Calculated properties

Task: estimate the DFT-PBEsol result for monoclinic W$_5$Ru$_3$ in Pm (in the W$_5$Mo$_3$ lattice).
Answer: DOS near E$_F$ (about ±0.2 eV) 0.884 states/eV per atom

Q: What does rMS-RPBEl give for cubic Cu$_3$AsSe$_4$ in P-43m (at 1 gigapascals)?
A: The DOS near E$_F$ (about ±0.2 eV) is 0.379 states/eV per atom.

Task: estimate the r²SCAN+SOC result for tetragonal Hf$_3$Zn$_2$In in P4/mmm.
Answer: DOS near E$_F$ (about ±0.2 eV) 0.731 states/eV per atom

Task: estimate the mBEEF result for trigonal Nb$_2$PtS$_4$Se$_2$ in P3m1.
Answer: DOS near E$_F$ (about ±0.2 eV) 0.481 states/eV per atom

Q: What does r²SCAN+D3(BJ)-ATM+SOC give for trigonal ordered Sr$_{0.5}$Ca$_{0.5}$AuAl in P-3m1 (in the SrCaAu$_2$Ga$_2$ lattice)?
A: The DOS near E$_F$ (about ±0.2 eV) is 0.571 states/eV per atom.

Q: What does hybrid DFT (HSE06) give for hexagonal ordered Ga$_{0.875}$Al$_{0.125}$ in P-6m2?
A: The DOS near E$_F$ (about ±0.2 eV) is 0.377 states/eV per atom.

Task: estimate the hybrid DFT (HSE06) result for Ti2Tl in I4/mmm.
Answer: DOS near E$_F$ (about ±0.2 eV) 0.600 states/eV per atom and average v$_F$ 3.725 10⁵ m/s

Q: What does rMS-RPBEl give for cubic Pd in Fm-3m (-1.5% biaxial strain parallel to (111))?
A: The DOS near E$_F$ (about ±0.2 eV) is 2.033 states/eV per atom, the average v$_F$ is 3.139 10⁵ m/s, the directionally averaged bare plasma frequency is 7.636 eV, the basal-plane Drude plasma energy ħω_p is 7.884 eV, the unscreened plasma frequency along c is 7.115 eV and the ρ × λ (directional average) is 4.231 10⁻¹⁶ Ω m².
In the lab, unstrained Pd (Fm-3m) shows a plasma energy of 6.5 eV (crystalline, Drude range up to 0.16 eV, damping 0.16 eV, optical), a plasma energy of 5.67 eV (from infrared Drude fit, optical) and a plasma energy of 6.5 eV (crystalline, Drude fit).

Q: What does DFT (r2SCAN) give for tetragonal ordered Zr$_{0.5}$Hf$_{0.5}$GeSb in P4mm (in the ZrNbGe$_2$Sb$_2$ lattice)?
A: The DOS near E$_F$ (about ±0.2 eV) is 0.307 states/eV per atom, the directionally averaged bare plasma frequency is 4.588 eV, the basal-plane Drude plasma energy ħω_p is 5.337 eV, the ρ × λ (directional average) is 18.17 10⁻¹⁶ Ω m² and the product of resistivity and electron mean free path in the ab plane is 13.50 10⁻¹⁶ Ω m².

Q: What does DFT (LDA) give for monoclinic ZrNbVN$_3$ in Cm?
A: The DOS near E$_F$ (about ±0.2 eV) is 0.535 states/eV per atom.

Q: What does OFR2 give for rhombohedral AgCuAl$_2$ in R3m?
A: The DOS near E$_F$ (about ±0.2 eV) is 0.362 states/eV per atom.

Q: What does DFT-PBEsol give for tetragonal Ta$_3$Pt$_4$ in I4/mmm?
A: The DOS near E$_F$ (about ±0.2 eV) is 0.482 states/eV per atom, the arithmetic mean of the Voigt and Reuss shear moduli is 85.06 GPa, the Young's modulus E in the Hill approximation is 230.4 GPa, the elastic modulus C$_{11}$ is 317.6 GPa, the elastic modulus C$_{12}$ is 278.4 GPa and the elastic modulus C$_{13}$ is 190.0 GPa.

Task: estimate the WC result for tetragonal Ta$_3$W$_2$Co in P4/mmm.
Answer: DOS near E$_F$ (about ±0.2 eV) 0.857 states/eV per atom

Q: What does optB88-vdW give for hexagonal SrSi$_2$ in P6$_3$mc (in the BaSi$_2$ lattice)?
A: The DOS near E$_F$ (about ±0.2 eV) is 0.156 states/eV per atom.

Task: estimate the DFT (r2SCAN) result for orthorhombic ordered In$_{0.25}$Al$_{0.75}$ in Cmmm.
Answer: DOS near E$_F$ (about ±0.2 eV) 0.393 states/eV per atom, directionally averaged bare plasma frequency 12.00 eV and ρ × λ (directional average) 5.521 10⁻¹⁶ Ω m²

Q: What does DFT (LDA) give for monoclinic VCr$_2$ in C2/m?
A: The DOS near E$_F$ (about ±0.2 eV) is 0.600 states/eV per atom.

Task: estimate the DFT (r2SCAN) result for trigonal Ge$_2$O in P-3m1.
Answer: DOS near E$_F$ (about ±0.2 eV) 0.319 states/eV per atom and average v$_F$ 10.35 10⁵ m/s

Task: estimate the WC+SOC result for WZnAl2 in I-4m2 (-2% biaxial strain in the (001) plane).
Answer: DOS near E$_F$ (about ±0.2 eV) 0.136 states/eV per atom

Task: estimate the hybrid DFT (HSE06) result for Sc2NbZn in P4/mmm.
Answer: DOS near E$_F$ (about ±0.2 eV) 0.586 states/eV per atom, average v$_F$ 3.950 10⁵ m/s, arithmetic mean of the Voigt and Reuss shear moduli 57.24 GPa, Young's modulus E in the Hill approximation 142.1 GPa, elastic modulus C$_{11}$ 169.9 GPa and elastic modulus C$_{12}$ 30.38 GPa

Task: estimate the GFN1-xTB (tight binding) result for trigonal Si$_3$C in P3m1 (at 20 gigapascals).
Answer: DOS near E$_F$ (about ±0.2 eV) 0.297 states/eV per atom and average v$_F$ 7.038 10⁵ m/s

Q: What does DFT (r2SCAN) give for orthorhombic Sn$_2$Pb$_3$Si$_3$ in Cmm2 (+1% biaxial strain parallel to (001))?
A: The DOS near E$_F$ (about ±0.2 eV) is 0.111 states/eV per atom, the total energy per atom referenced to zero strain is 1.331 meV per atom and the average in-plane stress (tensile positive) is 0.683 GPa.

Task: estimate the DFT (LDA) result for tetragonal YHfIn$_2$ in P4/mmm.
Answer: DOS near E$_F$ (about ±0.2 eV) 0.773 states/eV per atom and average v$_F$ 3.630 10⁵ m/s

Task: estimate the rVV10 result for trigonal Zr$_3$S$_3$Se$_2$Te in P3m1 (-2.4% biaxial strain in (0001), no Poisson relaxation).
Answer: DOS near E$_F$ (about ±0.2 eV) 0.237 states/eV per atom, total energy per atom referenced to zero strain 12.11 meV per atom and average in-plane stress (tensile positive) -3.486 GPa

Task: estimate the DFT-PBEsol result for orthorhombic ordered Ge$_{0.5}$Si$_{2.5}$C in Amm2 (at 1.5 gigapascals).
Answer: DOS near E$_F$ (about ±0.2 eV) 0.153 states/eV per atom